Simulation summary

compound  symmetry  case  method  remark  result
bare (111)-oriented Ir  -  band of the rock of CH3 bonded to Si (the highest in wavenumber of 3 such; 3 modes per cell) at the reacting site before the step Cl* + SiMe3* → SiMe3Cl (earlier: SiMe3Cl dissociates at its bond to Cl), 1.0 nm² cell  rev-vdW-DF2  such values missed their lab check in r2SCAN+rVV10  harmonic wavenumber (intensity-weighted mean) 801 cm-1
wurtzite GaN  -  native gallium interstitial paired with phosphorus on the nitrogen site, charge +1, C1 symmetry, local vibrational mode: the 2nd highest of 4 found about its light atoms, in a phonon gap  HSE06 at r2SCAN's lattice  its lab check passed, but had no case like this  harmonic wavenumber 420 cm-1
α-quartz GeO2  P3_121, no. 152  yttrium on the germanium site paired with phosphorus on the germanium site, charge 0, C1 symmetry, local vibrational mode: the highest of 9, mainly a stretch of O-P  RPBE at r2SCAN's lattice  its lab check passed, but had no case like this  harmonic wavenumber 1148 cm-1
alpha-cristobalite SiO2 (101) surface carrying 4.9 × 10¹⁴ single silanols/cm²  -  gain peak (mostly the rock of CH3 bonded to C) in the infrared difference spectrum (after less before, reacting groups only, field normal to the surface, 20 cm-1 line width) of the step O-HfCl3* + tBuOH → O-HfCl2(OtBu)* + HCl (earlier: HfCl4 binds at O-H and loses Cl as HCl), 1.6 nm² cell  r2SCAN+rVV10  such values missed their lab check in r2SCAN+rVV10; the product may have lower forms  harmonic wavenumber 1187 cm-1
wurtzite AlN  P63mc  Ge on Al's site next to interstitial N, charge 0, Cs symmetry, local vibrational mode: the only one, an asymmetric N-N-Ge stretch  PBEsol at r2SCAN's lattice  -  harmonic wavenumber 1133 cm-1
(0001) surface of β-Si3N4 bearing 6.0 NH2 and 6.0 NH per square nanometer  -  band of the Hf-N stretch of NH2 bonded to Hf (mixed with the motion of the slab's own bonds; the higher in wavenumber of 2 such; one mode per cell) at the reacting site before the step N-HfCl(NH2)2* + NH3 → N-Hf(NH2)3* + HCl (earlier: HfCl4 binds at N-H and loses Cl as HCl, then NH3 replaces the grafted group's Cl with NH2, releasing HCl (twice)), 1.5 nm² cell  r2SCAN+rVV10  such values missed their lab check in r2SCAN+rVV10; less sure, as it couples to atoms that were held  harmonic wavenumber 544 cm-1
Si(100)-(2×1), with one H on each dimer atom  -  band of the C-C stretch of CH bonded to two C (mixed with the bend of CH bonded to two C; the 2nd highest in wavenumber of 4 such; one mode per cell) at the reacting site after the step Si-H* + SiPh(OMe)3 → Si-SiPh(OMe)2* + MeOH, 1.2 nm² cell  r2SCAN+rVV10  the product may have lower forms  harmonic wavenumber 1361 cm-1
Ge(111), with one H on each top Ge atom  -  band of the antisymmetric Si-C stretch of CH3 bonded to Si (mixed with the rock of CH3 bonded to Si; 2 modes per cell) at the reacting site after the step Ge-H* + SiMe3(NMe2) → Ge-SiMe3* + HNMe2, 1.2 nm² cell  rev-vdW-DF2  the product may have lower forms  harmonic wavenumber (intensity-weighted mean) 675 cm-1
hydroxylated m-HfO2(-111) (2.3 terminal OH and 2.3 μ-OH per nm²)  -  band of the Hf-O stretch of OH bonded to two Hf (the lower in wavenumber of 2 such; one mode per cell) at the reacting site before the step O-HfCl3* + H2O → O-HfCl2(OH)* + HCl (earlier: HfCl4 binds at O-H and loses Cl as HCl), 1.3 nm² cell  GGA-PBEsol  such values missed their lab check in r2SCAN+rVV10; less sure, as it couples to atoms that were held  harmonic wavenumber 425 cm-1
bare (111)-oriented Rh  -  band of the bend of RhH bonded to 9 Rh and Si (mixed with the Si-Cl stretch of Cl bonded to Rh and Si; one mode per cell) at the reacting site before the step SiH2Cl* → SiH2* + Cl* (earlier: SiH2Cl2 dissociates at its bond to Cl), 1.0 nm² cell  r2SCAN+rVV10  such values missed their lab check in r2SCAN+rVV10  harmonic wavenumber 342 cm-1; harmonic wavenumber with D in place of H 246 cm-1
beta-Ga2O3  -  zinc on the gallium site paired with carbon on the oxygen site, charge 0, at a 3-fold site of O and a 4-fold site of Ga, C1 symmetry, local vibrational mode: the only one, mainly a stretch of O-C  RPBE at r2SCAN's lattice  its lab check passed, but had no case like this; may lie within the host's longitudinal optical band  harmonic wavenumber 832 cm-1
bare (0001)-oriented Ru  -  band of the umbrella of CH3 bonded to N (mixed with the antisymmetric deformation of CH3 bonded to N; 2 modes per cell) at the reacting site before the step NMe2* → NMe* + CH3* (earlier: NMe2 is adsorbed alone), 1.0 nm² cell  GGA-PBEsol  such values missed their lab check in r2SCAN+rVV10  harmonic wavenumber (intensity-weighted mean) 1386 cm-1
TiN(111), with a full layer of O in the places of the next N  -  band of the symmetric Ti-O stretch of O bonded to three Ti (the lower in wavenumber of 2 such; 11 modes per cell), 0.9 nm² cell  GGA-PBEsol  such values missed their lab check in r2SCAN+rVV10; an idealized termination  harmonic wavenumber (intensity-weighted mean) 535 cm-1
InGaZnO4 (amorphous, surface OH: 6.9 nm⁻²)  -  band of the O-H stretch of OH bonded to Ga (one mode per cell) at the reacting site before the step O-H* + SiMe3(NMe2) → O-SiMe3* + HNMe2, 1.2 nm² cell  GGA-PBEsol  such values missed their lab check in r2SCAN+rVV10; one small patch, and a learned potential made the glass  harmonic wavenumber 3717 cm-1
bare Co(0001)  -  band of the C-N stretch of NH bonded to C and two Co (one mode per cell) at the reacting site after the step aniline → NHPh* + H* (aniline dissociates at a bond to H), 0.8 nm² cell  r2SCAN+rVV10  such values missed their lab check in r2SCAN+rVV10; the product may have lower forms  harmonic wavenumber 1217 cm-1; harmonic wavenumber with D in place of H 1142 cm-1
bare Mo(110)  -  band of the umbrella of CH3 bonded to N (one mode per cell) at the reacting site after the step NMe2* → NMe* + CH3* (earlier: NMe2 is adsorbed alone), 1.1 nm² cell  r2SCAN+rVV10  such values missed their lab check in r2SCAN+rVV10; the product may have lower forms  harmonic wavenumber 1415 cm-1
4H-SiC  P63mc  Ga on Si's site next to P on C's site, 4H polytype, charge 0, Cs symmetry, local vibrational mode: the only one, in a phonon gap  HSE06 at r2SCAN's lattice  its lab check passed, but had no case like this  harmonic wavenumber 645 cm-1
hydroxylated alpha-Al2O3 (0001) carrying 15.3 × 10¹⁴ bridging OH/cm²  -  band of the Al-O stretch of OH bonded to two Al (mixed with the Al-O stretch of OH bonded to two Al and Ru; one mode per cell) at the reacting site after the step O-H* + Ru(EtCp)2 → O-Ru(EtCp)* + EtCpH, 1.4 nm² cell  GGA-PBEsol  such values missed their lab check in r2SCAN+rVV10; the product may have lower forms; less sure, as it couples to atoms that were held  harmonic wavenumber 609 cm-1
cubic Y2O3  -  nitrogen on the oxygen site paired with aluminum on the yttrium site, charge +3, C1 symmetry, local vibrational mode: the 3rd highest of 6  RPBE at r2SCAN's lattice  its lab check passed, but had no case like this  harmonic wavenumber 694 cm-1
zincblende GaAs  F-43m, no. 216  lithium interstitial defect paired with a gallium-on-arsenic antisite defect, charge 0, Cs but nearly C3v symmetry, local vibrational mode: the 2nd highest of 4  r²SCAN  a nearby empty level may soften the modes too much  harmonic wavenumber 365 cm-1; harmonic wavenumber (64-site cell, one k-point) 356 cm-1; harmonic wavenumber (⁶Li in place of ⁷Li at the defect's Li) 390 cm-1
bixbyite In2O3  -  nitrogen on the oxygen site paired with magnesium on the indium site, charge +2, C1 symmetry, local vibrational mode: the highest of 2, mainly a stretch of O-N  HSE06 at r2SCAN's lattice  its lab check passed, but had no case like this  harmonic wavenumber 1515 cm-1
2H-MoS2  P63/mmc  vacancy of Mo next to interstitial H, 2H polytype, at the measured lattice, charge -3, Cs symmetry, local vibrational mode: the 3rd highest of 3, a bend or wag of H across its bond to S  r²SCAN  the structure may be metastable in r2SCAN  harmonic wavenumber 667 cm-1; harmonic wavenumber (D in place of the defect's H) 489 cm-1; harmonic wavenumber (³⁴S in place of ³²S at an S 1.35 Å from the defect's H) 666 cm-1
sphalerite-type CdTe  -  hydrogen interstitial defect paired with a tellurium vacancy, charge +1, C2v symmetry, local vibrational mode: the highest of 3, an asymmetric Cd-H-Cd stretch  PBEsol at r2SCAN's lattice  rough, as the stretch pulls hard on its neighbours  harmonic wavenumber (64-site cell, one k-point) 1080 cm-1
CuAu-I ordered GaInAs2  P-4m2, no. 115  gallium vacancy paired with sulfur on the arsenic site, In and Ga in alternate (001) planes (the real alloy is mostly random), charge -2, Cs symmetry, local vibrational mode: the highest of 2, mainly a stretch of Ga-S  RPBE at r2SCAN's lattice  -  harmonic wavenumber (64-site cell, one k-point) 284 cm-1